Task: estimate the DFT (LDA) result for neutral antisite Pb on the Si sublattice (PbSi) in ordered Sn<sub>0.5</sub>Si<sub>0.5</sub>Ge<sub>2</sub>Pb in No. 38 (periodic cell with 32 atoms).
Answer: electronic density of states near the Fermi level (within about 0.4 eV) 0.142 states/eV per atom

Task: estimate the DFT (PBEsol) result for S at the N position (SN) (site 4 of 4) in ordered W<sub>0.375</sub>Mo<sub>0.625</sub>N in No. 187 (12.5% S-doped).
Answer: electronic density of states near the Fermi level (within about 0.4 eV) 0.479 states/eV per atom

Q: What does AM05 give for WTiRu<sub>2</sub>O<sub>8</sub> in No. 35?
A: The electronic density of states near the Fermi level (within about 0.4 eV) is 0.380 states/eV per atom.

Q: What does optB88-vdW give for Al<sub>4</sub>B<sub>4</sub>N<sub>7</sub>As in No. 6?
A: The electronic density of states near the Fermi level (within about 0.4 eV) is 0.056 states/eV per atom.

Task: estimate the r²SCAN+rVV10 result for ordered Sn<sub>0.5</sub>Ge<sub>0.5</sub> in No. 6.
Answer: electronic density of states near the Fermi level (within about 0.4 eV) 0.064 states/eV per atom

Q: What does DFT (PBEsol) give for Al at the Sn position (AlSn) in Heusler TiCo<sub>2</sub>Sn in No. 225 (1 out of 8)?
A: The electronic density of states near the Fermi level (within about 0.4 eV) is 0.568 states/eV per atom, the electron spin polarization in an energy window around E<sub>F</sub> is 7.78 %, the total magnetization of the cell is 14.94 Bohr magnetons and the maximum spin magnetic moment on a single atom is 0.976 Bohr magnetons.

Q: What does DFT (PBEsol) give for the neutral N vacancy (VN) (next to 4 Ti and 2 Zr) in ordered Ti<sub>0.5</sub>Zr<sub>0.5</sub>N in No. 123 (periodic cell with 32 atoms)?
A: The electronic density of states near the Fermi level (within about 0.4 eV) is 0.400 states/eV per atom.

Q: What does DFT (r2SCAN) give for Br at the Se position (BrSe) (site 2 of 3) in ordered NbWS<sub>2.5</sub>Se<sub>1.5</sub> in No. 156 (1 out of 9) (remark: doubtful)?
A: The electronic density of states near the Fermi level (within about 0.4 eV) is 0.321 states/eV per atom.

Q: What does DFT (PBEsol) give for neutral antisite Mn on the Si sublattice (MnSi) in MoMn<sub>2</sub>Si in No. 225 (periodic cell with 32 atoms)?
A: The electronic density of states near the Fermi level (within about 0.4 eV) is 0.593 states/eV per atom, the electron spin polarization in an energy window around E<sub>F</sub> is 9.00 %, the total magnetization of the cell is 1.161 Bohr magnetons and the maximum spin magnetic moment on a single atom is 1.313 Bohr magnetons.

Q: What does SCAN give for Hf at the Nb position (HfNb) (3-fold site) in Nb<sub>4</sub>AlC<sub>3</sub> MAX phase (12.5% Hf-doped)?
A: The electronic density of states near the Fermi level (within about 0.4 eV) is 0.234 states/eV per atom.

Task: estimate the DFT (r2SCAN) result for a neutral S vacancy (site 2 of 3) in TiMoS3Te in P3m1 (24-atom cell).
Answer: electronic density of states near the Fermi level (within about 0.4 eV) 0.275 states/eV per atom and maximum spin magnetic moment on a single atom 0.000 Bohr magnetons

Task: estimate the DFT (r2SCAN) result for the neutral N self-interstitial (N<sub>i</sub>) in ordered Hf<sub>0.5</sub>Ti<sub>0.5</sub>N in No. 123 (periodic cell with 32 atoms).
Answer: electronic density of states near the Fermi level (within about 0.4 eV) 0.353 states/eV per atom

Q: What does DFT (PBE) give for the neutral Si vacancy (VSi) (next to 3 Hf, 9 Si, 1 Ti and 1 W) in Hf<sub>2</sub>TiWSi<sub>8</sub> in No. 21 (periodic cell with 24 atoms)?
A: The electronic density of states near the Fermi level (within about 0.4 eV) is 0.369 states/eV per atom.

Task: estimate the DFT (LDA) result for ZrNb<sub>2</sub>CN<sub>2</sub> in No. 12.
Answer: electronic density of states near the Fermi level (within about 0.4 eV) 0.379 states/eV per atom

Task: estimate the DFT (LDA) result for MoReS4 in C2/m.
Answer: electronic density of states near the Fermi level (within about 0.4 eV) 0.407 states/eV per atom

Q: What does DFT (PBE) give for Zr at the Ta position (ZrTa) (next to 10 Al and 2 Ta) in Ta<sub>3</sub>Al<sub>5</sub> in No. 47 (16.7% Zr doping, +1.2% biaxial strain in the (010) plane)?
A: The electronic density of states near the Fermi level (within about 0.4 eV) is 0.472 states/eV per atom.